{"formula": "wurtzite gallium(III) nitride", "sg": "P6_3mc", "case": "Mn replacing Ga adjacent to a native N interstitial, charge +1, spin 2, about Cs symmetry, nucleus: Ga with 4 N at 1.94 to 1.97 Å, 3.16 Å from the atom with the most spin, mean of 2 alike", "xc": "DD-PBE0 on HSE06 geometries", "remark": "a state with opposed spins is lower; not HSE06's ground state", "Voronoi spin population of the atom [electrons]": 0.006}
{"formula": "hexagonal lanthana", "sg": "P-3m1", "case": "N replacing O adjacent to H at an interstitial site, charge +1, spin 1/2, on the O site with 6 La at a mean 2.73 Å, about C1 symmetry, nucleus: La with 6 O at 2.28 to 2.69 Å, 1 H at 2.52 Å and 1 N at 2.91 Å, 2.91 Å from the atom with the most spin", "xc": "DD-PBE0 on HSE06 geometries", "remark": "this charge is never the stable one", "Voronoi spin population of the atom [electrons]": 0.005}
{"formula": "zirconium disilicide", "sg": "Cmcm", "case": "free-standing 0.93 nm diameter [100] nanowire, 15 atoms per unit cell, composition Zr5Si10", "xc": "RPBE on rescaled r2SCAN geometries", "remark": "partly reconstructed from the ideal cut; its moments gain little, and may vanish with more k-points", "density of states at the Fermi level [states/(eV atom)]": 0.464}
{"formula": "gaseous AlH(OtBu)", "case": "name: (tert-butoxo)hydridoaluminium", "xc": "binary-encounter-Bethe (BEB) theory on G0W0 levels//ωB97X-D3(BJ)", "remark": "not checked against measurements", "total cross section for ionization by electron impact at 8 eV [Å²]": 0.0361, "total cross section for ionization by electron impact at 10 eV [Å²]": 0.387, "total cross section for ionization by electron impact at 12 eV [Å²]": 0.936, "total cross section for ionization by electron impact at 15 eV [Å²]": 2.70, "total cross section for ionization by electron impact at 20 eV [Å²]": 6.61, "total cross section for ionization by electron impact at 30 eV [Å²]": 12.0}